According to r2SCAN+rVV10, SiH3(NMe2) adsorbed on Si(100)-(2×1), with one F on each dimer atom (associative (non-dissociative) adsorption at 0.85 nm⁻²) (remark: not checked against measurements; at best metastable, as a reacted form is lower in r2SCAN+rVV10) has an adsorption energy, negative when adsorption is favourable of -0.50 eV.
According to RPBE//rev-vdW-DF2, SiI$_{2}$CH$_{3}$* → CH$_{3}$* + SiI$_{2}$* on Si-terminated TaSi$_{2}$(10-12) has an activation energy (E$_{a}$) relative to the adsorbed reactant state of 0.96 eV.
According to harmonic transition-state theory on RPBE//rev-vdW-DF2, the Langmuir–Hinshelwood step Al(CH$_{3}$)$_{3}$* + MoO$_{2}$F$_{2}$* → Al(CH$_{3}$)$_{3}$F* + MoO$_{2}$F* on Mo(110) (remark: only an estimate, as no saddle converged; further bonds break past the saddle) has a log10 of the forward rate constant in site⁻¹ s⁻¹ at 200 °C and unit coverages of 5.2, a log10 of the forward rate constant in site⁻¹ s⁻¹ at 300 °C and unit coverages of 6.6, a log10 of the forward rate constant in site⁻¹ s⁻¹ at 400 °C and unit coverages of 7.6 and a base-10 logarithm of the per-site reverse rate constant in s⁻¹ at 300 °C and unit coverages of 4.0.
At the r²SCAN level, an H atom (of a hydroxyl; nearest O at 0.984 and 1.83 Å; its O has Ga at 1.89 Å (which has 4 O), In at 2.25 Å (6 O)) at interstitial H (charge -1; as a hydroxyl; nearest metals Ga at 2.5 Å, In at 2.7 Å, In at 2.9 Å, In at 2.9 Å and Zn at 3.0 Å) in amorphous InGaZnO4 (remark: such values missed their lab check, which had only other elements; a learned potential made the glass; it may ionize in a larger cell; metals trap two of the electrons, and in HSE06 such forms are almost never as stable as charge +1; includes a lasting rearrangement of the glass) shows a ²H NMR quadrupolar coupling parameter C_Q of 0.233 MHz and a quadrupolar asymmetry parameter η$_{Q}$ of 0.05.
At the r2SCAN+rVV10 level, wurtzite Ga$_{0.75}$Sc$_{0.25}$N doped with 4.17% B on the cation sites (zero pressure, one Ga$_{34}$Sc$_{12}$B$_{2}$N$_{48}$ SQS) (remark: this method missed its lab check) shows an ε$_{∞}$,⊥ of 5.72 and an extraordinary component of the high-frequency dielectric tensor, E ∥ c of 5.90.
At the rev-vdW-DF2 level, CCC* → C2* + C* on Ir(111) shows a breaking C–C bond length in the transition state of 2.12 Å, a magnitude of the imaginary frequency at the transition state in the rigid-slab approximation of 257 cm^-1, a Bader charge on the adsorbate in the transition state (net) of -0.92 e and a ΔZPE‡ (forward) of -0.05 eV.
At the LAK on r2SCAN geometries level, a Ga atom (neighbours O at 1.81, 1.84 and 1.90 Å; nearest metal Ga at 2.73 Å; 1.64 Å from the defect) with the most spin in its sphere at an O vacancy (charge +1; the missing O was bonded to 2 Ga and 1 Zn; nearest metals Ga at 1.6 Å, Ga at 1.8 Å, Zn at 2.5 Å, Ga at 3.4 Å and Zn at 3.5 Å) in amorphous multicomponent oxide with In, Ga and Zn cations in a mole ratio of 1:3:6 (remark: a learned potential made the glass; this form is never the stable one in HSE06) shows a local s spin magnetization inside the PAW sphere of 0.051 electrons, a p component of the local spin magnetization in the PAW sphere of 0.088 electrons and a spin-up minus spin-down d occupation in the atom's PAW sphere of 0.012 electrons.
At the r²SCAN level, an isolated [001] nanowire with a diameter of 0.45 nm, made of Ru$_{2}$Si (Pnma, no. 62) (9 atoms per unit cell, composition Ru$_{6}$Si$_{3}$) (remark: not checked against measurements; partly reconstructed from the ideal cut; magnetic here, unlike the bulk, perhaps spuriously) shows an E − E$_{bulk}$ per atom at 0 K of 1.907 eV atom⁻¹ and a surface excess energy based on nominal area at 0 K of 2.63 J/m².
According to r²SCAN, glide by [0001] on the (10-10) slip plane of indium nitride (P6$_{3}$mc, no. 186) (slip between atomic layers separated by 2.05 Å) has a Burgers vector magnitude of the slip of 5.722 Å.
At the PBE0-D3(BJ)//ωB97X-D3(BJ) level, the gas-phase dissociative ionization e⁻ + CrOF4 → CrF4⁺ + O + 2 e⁻ (remark: not checked against measurements; the double hybrid and the other functionals disagree) shows a thermodynamic energy threshold E$_{thr}$ at 0 K of 13.34 eV.
According to LC-ωPBE-D3(BJ)/SMD//B3LYP-D4 with no outer waters and a literature proton hydration energy, the dissociation of [Ru(C$_{2}$H$_{7}$O$_{7}$P$_{2}$)(H$_{2}$O)$_{5}$]²⁺ into [Ru(C$_{2}$H$_{6}$O$_{7}$P$_{2}$)(H$_{2}$O)$_{4}$]⁺, H$_{2}$O and H⁺ in water (ligand, in any protonation state: 1-hydroxyethane-1,1-diphosphonate) (remark: the same calculation in ωB97M-V/SMD missed its lab check; the method's mean absolute error on like measurements is 4.1 log units) has a −log K$_{a}$ at 25 °C of -6.4.
At the scalar-relativistic r2SCAN level, the carbon–mercury neutral-atom pair in isolation (most stable electronic state found, plus sign indicates excess positive charge on the Hg side) shows an electric dipole moment at an internuclear distance of 0.2 Å of 0.14 D, an electric dipole moment at an internuclear distance of 0.25 Å of -0.14 D, an electric dipole moment at an internuclear distance of 0.3 Å of -0.29 D, an electric dipole moment at an internuclear distance of 0.35 Å of 0.04 D, an electric dipole moment at an internuclear distance of 0.4 Å of 0.30 D and an electric dipole moment at an internuclear distance of 0.45 Å of 0.43 D.